Simulation summary

Cu(s) (space group Fm-3m), etch reaction Cu(s) + 2 CH3COOH(g) → Cu(CH3COO)2(g) + H2(g) by rev-vdW-DF2//r2SCAN+rVV10 (remark: only r2SCAN+rVV10 has a lab check's verdict) → overall reaction energy, normalised to the number of atoms removed 1.64 eV
a-InGaZnO4 obtained at a quenching rate of 3 K ps⁻¹, Zn atom (bonded to 4 O; 3.99 Å from the defect) at interstitial H (charge -1; as a hydroxyl; nearest metals Zn at 2.5 Å, Ga at 2.7 Å, Ga at 2.8 Å, Zn at 2.8 Å and In at 2.9 Å) by r2SCAN meta-GGA (remark: such values missed their lab check; a learned potential made the glass; metals trap two of the electrons, and in HSE06 such forms are almost never as stable as charge +1) → ⁶⁷Zn C_Q -18.3 MHz, quadrupolar asymmetry 0.10
lutetium-doped zinc blende Al0.75Sc0.25N, 8.33 at.% on the cation sublattice, stress-free, Al32Sc12Lu4N48 SQS supercell, one configuration by DFT-LDA (remark: not checked against measurements) → lattice parameter a 4.514 Å
bare (100) face of TiN, surface Ti atom (bonded to 5 N, and to O of the adsorbate; 0.1 Å below the adsorbate-free surface's top heavy atom) beside intact adsorbed EtOH, surface coverage 0.86 nm⁻² by RPBE ΔSCF on r2SCAN+rVV10 geometries (remark: its lab check passed, but had no case like this) → ΔBE(Ti 2p3/2) vs. the substrate peak 0.13 eV